Computed values

We ran r²SCAN+rVV10 on Ca2GdO3 (space group P-3m1, No. 164) and found that its ρ is 5.71 g/cm^3, its energy above the convex hull of competing phases is 58 meV atom⁻¹, its cohesive energy per atom is 6.05 eV/atom and its density of states at the Fermi energy is 0.17 per eV per atom. We ran r²SCAN on Bi4O3(BO3)2 (space group P21/c) and found that its ρ is 8.12 g/cm^3, its energy above the convex hull of competing phases is -13 meV atom⁻¹ and its cohesive energy per atom is 4.90 eV/atom. When Sr7Mg16CrP16 (space group C2/m, No. 12) is calculated with r²SCANh, the ρ is 2.83 g/cm^3 and the energy above the convex hull of competing phases is 41 meV atom⁻¹. We ran r²SCAN+rVV10 on SrPd3In2 (space group P6/mmm, No. 191) and found that its ρ is 8.47 g/cm^3, its energy above the convex hull of competing phases is 19 meV atom⁻¹, its cohesive energy per atom is 4.12 eV/atom and its density of states at the Fermi energy is 0.22 per eV per atom. When C15 GdRh2 is calculated with r²SCAN, the ρ is 11.33 g/cm^3, the energy above the convex hull of competing phases is -101 meV atom⁻¹, the cohesive energy per atom is 5.70 eV/atom and the density of states at the Fermi energy is 0.48 per eV per atom. When ZnGeO3 (space group C2/c) is calculated with r²SCAN, the ρ is 5.53 g/cm^3, the energy above the convex hull of competing phases is 35 meV atom⁻¹ and the cohesive energy per atom is 4.51 eV/atom. When BaCaPrBiO6 (space group P-1, No. 2) is calculated with r²SCAN, the ρ is 6.51 g/cm^3 and the energy above the convex hull of competing phases is 61 meV atom⁻¹. When CaTe (space group P6_3/mmc, No. 194) is calculated with r²SCAN+rVV10, the ρ is 4.31 g/cm^3, the energy above the convex hull of competing phases is 42 meV atom⁻¹ and the cohesive energy per atom is 4.24 eV/atom. When CaTe (B1, Fm-3m) is measured, the density is 4.33 g/cm³. When CaTe (Fm-3m) is measured, the cohesive energy is 662 kJ/mol (heats of formation). When Sc6SbSe5 (space group C2/m) is calculated with r²SCAN+rVV10, the ρ is 5.19 g/cm^3, the energy above the convex hull of competing phases is 39 meV atom⁻¹, the cohesive energy per atom is 5.17 eV/atom and the density of states at the Fermi energy is 0.54 per eV per atom. When YIr2In7 (space group I4/mmm, No. 139) is calculated with r²SCAN+rVV10, the ρ is 9.52 g/cm^3, the energy above the convex hull of competing phases is 19 meV atom⁻¹, the cohesive energy per atom is 4.21 eV/atom and the density of states at the Fermi energy is 0.47 per eV per atom. When Lu16Bi15MoO48 (space group R3) is calculated with r²SCAN, the ρ is 9.46 g/cm^3, the energy above the convex hull of competing phases is 80 meV atom⁻¹ and the cohesive energy per atom is 5.60 eV/atom. We ran r²SCAN on TbMoO4Cl (space group C2/m) and found that its ρ is 4.83 g/cm^3 and its energy above the convex hull of competing phases is -38 meV atom⁻¹. When Pd32P (space group Pm-3m, No. 221) (nonmagnetic calculation) is calculated with r²SCAN, the ρ is 11.50 g/cm^3, the cohesive energy per atom is 4.12 eV/atom and the density of states at the Fermi energy is 1.866 per eV per atom. We ran r²SCAN+rVV10 on ScTaC2 (space group R-3m) and found that its ρ is 8.92 g/cm^3, its energy above the convex hull of competing phases is -37 meV atom⁻¹, its cohesive energy per atom is 7.85 eV/atom and its density of states at the Fermi energy is 0.12 per eV per atom. When Bi7TiV8O32 (space group P1, No. 1) is calculated with r²SCAN, the ρ is 6.38 g/cm^3, the energy above the convex hull of competing phases is 50 meV atom⁻¹ and the cohesive energy per atom is 5.28 eV/atom. When Ce2Ir12Ge7 (space group P-6, No. 174) is calculated with r²SCAN, the ρ is 15.21 g/cm^3, the energy above the convex hull of competing phases is 15 meV atom⁻¹, the cohesive energy per atom is 6.25 eV/atom and the density of states at the Fermi energy is 0.50 per eV per atom.